{"compound": "non-polar orthorhombic (Pbcn) ZrO2 with Sc on 3.12% of the cation sites and Cl on 1.56% of the anion sites", "system": "stress-free, one quasi-random Zr31ScO63Cl cell", "method": "r²SCAN+rVV10", "mean net Bader charge of Sc [e]": 2.12, "mean net Bader charge of Zr [e]": 2.70, "mean net Bader charge of Cl [e]": -0.71, "mean net Bader charge of O [e]": -1.35}